First-principles data

1. InGaZnO₄ (amorphous, low density, 4.75 g/cm³), O atom (bonded to 1 In and 2 Ga; 3.72 Å from the defect) at an O vacancy (charge +2; the missing O was bonded to 1 In, 1 Ga and 1 Zn; nearest metals Zn at 2.3 Å, In at 3.3 Å, Ga at 3.3 Å and In at 3.6 Å): r2SCAN (remark: not checked against measurements; a learned potential made the glass; without the cell's charged background, about 0.2 eV higher per unit of positive charge; with the core hole its sign may differ) O 1s binding energy shift in the initial-state approximation, relative to the O mean in the pristine film -0.32 eV, initial-state contribution to the O 1s binding energy shift, referenced to the same atom with no defect present -0.40 eV